[r2SCAN] H-phase Ti2CS: unscreened Drude plasma frequency ħω_p = 2.73 eV, lowest of the three principal unscreened plasma energies = 2.44 eV, position of the lowest plasmon resonance = 9.48 eV, solar absorptance of an opaque sample = 47 %, T_vis of a 10 nm film = 36 %, energy width ΔE of the hyperbolic window = 0.00 eV
[r2SCAN] Hf4C2BiSe [P-6m2]: unscreened Drude plasma frequency ħω_p = 4.58 eV, lowest of the three principal unscreened plasma energies = 2.68 eV, position of the lowest plasmon resonance = 19.61 eV, localized surface plasmon resonance quality factor −ε1/ε2 at 633 nm = 0.03, solar absorptance of an opaque sample = 44 %, T_vis of a 10 nm film = 30 %
[r2SCAN] CaMgIr [Pnma]: unscreened Drude plasma frequency ħω_p = 3.45 eV, lowest of the three principal unscreened plasma energies = 3.26 eV, position of the lowest plasmon resonance = 8.33 eV, localized surface plasmon resonance quality factor −ε1/ε2 at 633 nm = 0.05, solar absorptance of an opaque sample = 43 %, T_vis of a 10 nm film = 27 %
[r2SCAN] YCuP2 [Fmm2]: unscreened Drude plasma frequency ħω_p = 3.52 eV, lowest of the three principal unscreened plasma energies = 1.29 eV, position of the lowest plasmon resonance = 17.58 eV, solar absorptance of an opaque sample = 55 %, T_vis of a 10 nm film = 31 %, energy width ΔE of the hyperbolic window = 0.59 eV
[r2SCAN] Na2Au2Si [C2/c]: unscreened Drude plasma frequency ħω_p = 4.34 eV, lowest of the three principal unscreened plasma energies = 2.89 eV, position of the lowest plasmon resonance = 8.54 eV, localized surface plasmon resonance quality factor −ε1/ε2 at 633 nm = 0.45, solar absorptance of an opaque sample = 43 %, T_vis of a 10 nm film = 38 %
[r2SCAN] Y3Zr3TaN8 [R-3m]: unscreened Drude plasma frequency ħω_p = 4.42 eV, position of the lowest plasmon resonance = 1.74 eV, transparency window width above the plasmon energy = 0.00 eV, solar absorptance of an opaque sample = 59 %, T_vis of a 10 nm film = 88 %, energy width ΔE of the hyperbolic window = 0.00 eV
[r2SCAN] Ba2AgAu6Bi [C2/m]: unscreened Drude plasma frequency ħω_p = 3.21 eV, lowest of the three principal unscreened plasma energies = 1.95 eV, position of the lowest plasmon resonance = 8.71 eV, localized surface plasmon resonance quality factor −ε1/ε2 at 633 nm = 0.39, solar absorptance of an opaque sample = 42 %, T_vis of a 10 nm film = 29 %
[r2SCAN] Sc2Pd5Ag [Pbam]: unscreened Drude plasma frequency ħω_p = 4.13 eV, position of the lowest plasmon resonance = 9.36 eV, solar absorptance of an opaque sample = 45 %, T_vis of a 10 nm film = 10 %, energy width ΔE of the hyperbolic window = 0.00 eV, absorptive part ε2 of the interband dielectric function averaged from 800 to 2500 nm = 6.8
[r2SCAN] ScMg2Pt3 [P4/mmm]: unscreened Drude plasma frequency ħω_p = 6.21 eV, lowest of the three principal unscreened plasma energies = 4.28 eV, position of the lowest plasmon resonance = 14.00 eV, localized surface plasmon resonance quality factor −ε1/ε2 at 633 nm = 0.68, solar absorptance of an opaque sample = 32 %, T_vis of a 10 nm film = 28 %
[r2SCAN] NbCuZnGa [Pmmm]: unscreened Drude plasma frequency ħω_p = 4.49 eV, lowest of the three principal unscreened plasma energies = 3.93 eV, position of the lowest plasmon resonance = 15.94 eV, solar absorptance of an opaque sample = 52 %, T_vis of a 10 nm film = 33 %, energy width ΔE of the hyperbolic window = 0.00 eV
[r2SCAN] ScCu4Zn4 [I4/mmm]: unscreened Drude plasma frequency ħω_p = 6.13 eV, lowest of the three principal unscreened plasma energies = 5.41 eV, position of the lowest plasmon resonance = 11.68 eV, localized surface plasmon resonance quality factor −ε1/ε2 at 633 nm = 0.70, solar absorptance of an opaque sample = 30 %, T_vis of a 10 nm film = 25 %
[r2SCAN] Nb8Au [I4/mmm]: unscreened Drude plasma frequency ħω_p = 4.69 eV, lowest of the three principal unscreened plasma energies = 4.28 eV, position of the lowest plasmon resonance = 11.31 eV, localized surface plasmon resonance quality factor −ε1/ε2 at 633 nm = 0.40, solar absorptance of an opaque sample = 31 %, T_vis of a 10 nm film = 19 %